Q: What does r²SCAN give for Au3AgLa6 [P21/m]?
A: The calculated band gap is 0.00 eV.